Computed values

DD-RSH-CAM run on MgGeN2O8 (space group C2/m, no. 12) finished: computed band gap = 5.57 eV
HSE12s run on Ba2Au4ZnGaIn2 (space group C222), +2% biaxial strain in the (001) plane finished: computed band gap = 0.00 eV
hybrid DFT (HSE06) run on CoPt3O6 (space group Cmmm), at 4 GPa (remark: not the ground state) finished: computed band gap = 1.31 eV
HSEsol run on ordered Mg0.2Cd0.8Se (space group I-4, no. 82) finished: computed band gap = 1.75 eV
hybrid DFT (HSE06) run on RhLa2CaBa (space group P4/mmm, no. 123) finished: computed band gap = 0.00 eV
hybrid DFT (HSE06) run on CoAsS (space group P213) finished: computed band gap = 1.76 eV; vs measured: CoAsS (cobaltite, Pca21): band gap = 0.5 eV
DFT (PBEsol) run on reidite-type hafnium silicate finished: computed band gap = 4.89 eV; vs measured: HfSiO4 (amorphous): band gap = 6.0 eV
OFR2 run on perovskite KMgF3 (space group Pm-3m) finished: computed band gap = 7.47 eV